Calculated properties

r2SCAN meta-GGA gives Rb<sub>3</sub>TeO<sub>3</sub>F<sub>3</sub> (R3, #146) a ΔE(VB1–VB2) of 0.16 eV.
r2SCAN meta-GGA predicts that Cu<sub>2</sub>ZrTe<sub>2</sub>S (C2/m, #12) has a ΔE(VB1–VB2) of 0.29 eV.
r2SCAN meta-GGA predicts that KYBeF<sub>6</sub> (P2<sub>1</sub>/m, #11) has a ΔE(VB1–VB2) of 0.06 eV.
r²SCAN+rVV10 predicts that Mg<sub>2</sub>PoS (I-42d, #122) has a ΔE(VB1–VB2) of 0.02 eV.